Calculated properties

Q: What does PBEsol give for cubic LaNi7O12 (#204)?
A: The density of states N(E) averaged over approximately E_F ± 0.4 eV is 0.694 states/eV per atom, the spin polarization near the Fermi level is -21.42 % and the largest atomic spin magnetic moment is 0.489 μB.

Q: What does PBEsol give for tetragonal BaTa4S6 (#123)?
A: The density of states N(E) averaged over approximately E_F ± 0.4 eV is 0.315 states/eV per atom, the polycrystalline shear modulus in the Voigt-Reuss-Hill approximation is 70.43 GPa, the VRH Young's modulus is 175.5 GPa, the single-crystal elastic constant C11 is 302.6 GPa, the single-crystal elastic constant C12 is 45.52 GPa and the single-crystal elastic constant C13 is 54.05 GPa.

Q: What does PBEsol give for monoclinic SnZn2SeS2 (#12) (at the lattice parameters of SnNi2SeS2)?
A: The density of states N(E) averaged over approximately E_F ± 0.4 eV is 0.182 states/eV per atom.

Q: What does optPBE-vdW give for InSb4S7 (P-3m1)?
A: The density of states N(E) averaged over approximately E_F ± 0.4 eV is 0.241 states/eV per atom.

Q: What does optB88-vdW give for monoclinic Ti2TaNbCo4Al4 (#8) (under biaxial strain of -3% in the (001) plane)?
A: The density of states N(E) averaged over approximately E_F ± 0.4 eV is 0.615 states/eV per atom.

Q: What does r²SCAN give for orthorhombic La3CeCu2O8 (#38) (remark: doubtful: the average over energy may be far from the value at the Fermi level itself, and can even change the other way)?
A: The density of states N(E) averaged over approximately E_F ± 0.4 eV is 0.422 states/eV per atom.

Q: What does r2SCAN+D3(BJ) give for orthorhombic TaW3Se8 (#44)?
A: The density of states N(E) averaged over approximately E_F ± 0.4 eV is 0.255 states/eV per atom.

Q: What does PBEsol give for trigonal Ti2WMoCo8 (#156) (strained +1.8% in shear between [0001] and [1-100])?
A: The density of states N(E) averaged over approximately E_F ± 0.4 eV is 1.428 states/eV per atom, the spin polarization near the Fermi level is -12.04 %, the largest atomic spin magnetic moment is 0.785 μB, the E_strained − E_unstrained is 1.055 meV/atom and the shearing stress is 1.570 GPa.

Q: What does HSE06 give for Ta2Ag9Ni (P4/mmm)?
A: The density of states N(E) averaged over approximately E_F ± 0.4 eV is 0.406 states/eV per atom, the spin polarization near the Fermi level is -5.60 % and the largest atomic spin magnetic moment is 1.686 μB.

Task: estimate the optB86b-vdW result for monoclinic Sn2MnTe4 (#12) (parallel spin alignment).
Answer: density of states N(E) averaged over approximately E_F ± 0.4 eV 0.475 states/eV per atom, spin polarization near the Fermi level 15.93 % and largest atomic spin magnetic moment 3.599 μB

Task: estimate the BEEF-vdW result for triclinic PdPtNi2Si4 (#1) (P1 chemical order, 67% hetero-pairs).
Answer: density of states N(E) averaged over approximately E_F ± 0.4 eV 0.311 states/eV per atom

Q: What does AM05 give for orthorhombic Y2FeC (#71) (spin-polarized, FM)?
A: The density of states N(E) averaged over approximately E_F ± 0.4 eV is 0.861 states/eV per atom, the spin polarization near the Fermi level is -3.03 % and the largest atomic spin magnetic moment is 0.730 μB.

Q: What does MVS give for monoclinic MoSn3S6Se2 (#12)?
A: The density of states N(E) averaged over approximately E_F ± 0.4 eV is 0.473 states/eV per atom.

Q: What does r2SCAN+rVV10 give for trigonal GePb8C3 (#156) (under biaxial strain of +1% in the (0001) plane)?
A: The density of states N(E) averaged over approximately E_F ± 0.4 eV is 0.400 states/eV per atom, the E_strained − E_unstrained is 1.336 meV/atom and the avg. in-plane stress (+ = tension) is 1.037 GPa.

Task: estimate the rev-vdW-DF2 result for trigonal Pd2PTe3 (#164).
Answer: density of states N(E) averaged over approximately E_F ± 0.4 eV 0.391 states/eV per atom

Q: What does LDA give for rhombohedral Sb3AsSe3 (#166) (at the lattice parameters of Sb3AsTe3)?
A: The density of states N(E) averaged over approximately E_F ± 0.4 eV is 0.171 states/eV per atom.

Task: estimate the r²SCAN result for orthorhombic Sr4La4Sb3As (#38).
Answer: density of states N(E) averaged over approximately E_F ± 0.4 eV 0.593 states/eV per atom

Task: estimate the optB88-vdW result for triclinic ScNb2O6 (#2).
Answer: density of states N(E) averaged over approximately E_F ± 0.4 eV 0.410 states/eV per atom

Q: What does r²SCAN give for Ni3In (Pm-3m) (no spin)?
A: The density of states N(E) averaged over approximately E_F ± 0.4 eV is 1.191 states/eV per atom and the ΔE relative to the ferromagnetic (FM) start is 24.22 meV per Ni atom.

Task: estimate the HSE06 result for trigonal Li9Mg2ZnO3 (#164).
Answer: density of states N(E) averaged over approximately E_F ± 0.4 eV 0.351 states/eV per atom

Task: estimate the r²SCAN result for tetragonal TaWB (#127).
Answer: density of states N(E) averaged over approximately E_F ± 0.4 eV 0.385 states/eV per atom, polycrystalline shear modulus in the Voigt-Reuss-Hill approximation 185.7 GPa, VRH Young's modulus 460.2 GPa, single-crystal elastic constant C11 555.1 GPa, single-crystal elastic constant C12 126.1 GPa and single-crystal elastic constant C13 196.5 GPa

Task: estimate the PBEsol result for orthorhombic Pt5Ti2Al7 (#65) (at the lattice parameters of Pt5Cu2Al7).
Answer: density of states N(E) averaged over approximately E_F ± 0.4 eV 0.565 states/eV per atom

Task: estimate the r²SCAN result for trigonal Fe9Al2Zn (#164).
Answer: density of states N(E) averaged over approximately E_F ± 0.4 eV 0.516 states/eV per atom, spin polarization near the Fermi level -57.83 %, polycrystalline shear modulus in the Voigt-Reuss-Hill approximation 49.93 GPa, VRH Young's modulus 136.4 GPa, single-crystal elastic constant C11 306.8 GPa and single-crystal elastic constant C12 122.1 GPa

Task: estimate the r²SCAN result for HfTiNi2Cu2In2 (I-4).
Answer: density of states N(E) averaged over approximately E_F ± 0.4 eV 0.495 states/eV per atom